Computed values

Task: estimate the r²SCAN+rVV10 result for K2GeSe3 (P21/c).
Answer: volumetric mass density 3.44 g/cc, ΔE vs. competing phases 8 meV per atom and cohesive energy per atom 3.34 eV per atom
Experimentally, K2GeSe3 (triclinic, P-1) has a density of 3.48 g/cm³ (directly measured density).

Q: What does r2SCAN give for Hf2GeSeS4 (P21/m)?
A: The net magnetic moment μ is 0.00 Bohr magnetons per atom.

Task: estimate the r²SCAN+rVV10 result for orthorhombic sodium hydroxide.
Answer: formation energy from the elements -1.46 eV per atom
Measurements on it find a formation enthalpy of -425 kJ/mol (rhombic, 298 K).

Q: What does r2SCAN give for ZrTiRh6 (P63/mmc)?
A: The formation energy from the elements is -0.66 eV per atom.

Task: estimate the r2SCAN result for Ir3PtGaGe3 (Pm).
Answer: net magnetic moment μ 0.00 Bohr magnetons per atom

Q: What does r2SCAN give for NiCo4Te10 (C2/m)?
A: The average volume per atom is 23.4 Å³/atom.

Q: What does r2SCAN give for the (103) surface plane of ZrMnFe (Imma)?
A: The E_vac − EF is 3.75 eV.

Q: What does r²SCAN+D4 give for Al2GeS4 (P-3m1)?
A: The net magnetic moment μ is 0.00 Bohr magnetons per atom.

Q: What does r2SCAN give for Ta4GaC3 (P63/mmc)?
A: The equilibrium crystal shape (ECS) elongation is 1.09, the flatness of the equilibrium crystal habit is 1, the Wulff area ratio A_{hkl}/A_total for the dominant form is 38 %, the weighted surface energy of the Wulff shape is 2.44 J m⁻², the formation energy of a 5-nanometer particle is -0.413 eV per atom and the equilibrium morphology sphericity is 0.94.

Q: What does r2SCAN give for the (0001) surface plane of YAuTe2 (P3m1) (remark: may be polar)?
A: The surface energy per unit area is 0.08 J m⁻².

Q: What does HSE06, as a correction to r²SCAN+rVV10 give for the (100) surface of Ti4WO11 (P21/m)?
A: The ionization energy I from DFT-HSE06 is 9.89 eV and the HSE06 electron affinity is 7.07 eV.

Q: What does r²SCAN+rVV10 give for ordered Sn0.1Ge0.1Si0.8 (I-4)?
A: The formation energy from the elements is 0.04 eV per atom.

Q: What does r²SCAN+rVV10 give for Be4PoTe3 (I-42m)?
A: The average volume per atom is 23.0 Å³/atom.

Q: What does r2SCAN give for the (30-31) surface plane of Tc3Co (P63/mmc) (non-spin-polarized)?
A: The surface energy per unit area is 3.12 J m⁻².

Q: What does r2SCAN give for Y2AgAlO5 (P-6m2)?
A: The net magnetic moment μ is 0.00 Bohr magnetons per atom.

Task: estimate the HSE06 result for Mg3SiO (P4/mbm).
Answer: formation energy from the elements -1.04 eV per atom

Task: estimate the HSE06 result for NaHTeOF6 (P1).
Answer: calculated Eg 5.30 eV

Q: What does r2SCAN give for CuInSi2P4 (I-4)?
A: The volumetric mass density is 3.81 g/cc, the ΔE vs. competing phases is -5 meV per atom and the cohesive energy per atom is 3.95 eV per atom.

Q: What does G₀W₀@r²SCAN give for La16Ga8AsN23 (P2)?
A: The calculated G0W0 band gap is 2.07 eV.

Q: What does r²SCANh give for Zn26PtO27 (I4/mmm)?
A: The calculated Eg is 1.36 eV.

Task: estimate the BEEF-vdW, on RPBE's structures result for the (0001) surface plane of YRh3 (R-3m) (slab: large).
Answer: BEEF-vdW hydrogen adsorption energy E_ads -0.59 eV, CH3 adsorption energy (BEEF-vdW) 0.01 eV and ΔΔE_ads(H − CH3) from DFT with BEEF-vdW -0.60 eV

Q: What does r²SCAN+rVV10 give for the (100) surface plane of Hg4BeSe5 (I-4)?
A: The surface energy per unit area is 0.33 J m⁻².

Task: estimate the r2SCAN result for Sm3Ni4Si4I (I-4m2) (remark: 4f moments left out).
Answer: net magnetic moment μ 0.00 Bohr magnetons per atom

Task: estimate the r2SCAN result for titanium monoxide (Pm-3m).
Answer: bulk elastic modulus 222 GPa

Q: What does r²SCAN, quasi-harmonic to first order give for Zr15WO9N16 (R3)?
A: The direction-averaged linear expansion coefficient αL(300 K) computed with the r2SCAN functional is 6.6 10⁻⁶/K, the r²SCAN mean coefficient of linear thermal expansion (CLTE) between 300 and 1000 K is 7.7 10⁻⁶/K, the Grüneisen γ (300 K, r²SCAN) is 1.56 and the thermal pressure coefficient αK_T at 300 K calculated with r²SCAN is 3.79 MPa/K.

Task: estimate the r²SCAN+rVV10 result for the (0001) surface plane of MgPt2 (P-3m1).
Answer: E_vac − EF 4.88 eV

Task: estimate the HSE06, as a correction to r²SCAN+rVV10 result for the (112) surface plane of lithium permanganate (Cmcm).
Answer: ionization energy I from DFT-HSE06 9.05 eV and EA (HSE06, most stable surface) 6.46 eV

Task: estimate the r2SCAN result for CsTh6Al7Si11 (P-6m2).
Answer: G-modulus 43 GPa and Young's modulus E 110 GPa

Task: estimate the HSE06 result for copper tantalum telluride (P-43m).
Answer: average volume per atom 27.4 Å³/atom

Task: estimate the r2SCAN result for Pd3Pt3Pb2Si (P-62m).
Answer: G-modulus 36 GPa and Young's modulus E 99 GPa

Task: estimate the HSE06 result for Zn3BeS4 (R3m).
Answer: average volume per atom 18.6 Å³/atom

Q: What does the study of a defect (r²SCAN, against HSE06's band edges, with one trapped carrier's self-interaction removed) give for the B_Si defect in KTaSi2O7 (P4/mbm)?
A: The dopant formation energy at mid-gap is 0.46 eV.